Task: estimate the rev-vdW-DF2 result for CHOH(ad) on a Ru(0001) slab preloaded with 1.9 C5H4Et groups per nm² (in-plane cell area 1.59 nm²) (remark: an adsorbed state may be short-lived).
Answer: shortest bond from adsorbate C to surface Ru 2.06 Å, shortest bond from adsorbate O to surface Ru 2.24 Å, C-H bond length within the adsorbate 1.11 Å, C-O bond length within the adsorbate 1.50 Å and O-H bond length within the adsorbate 0.98 Å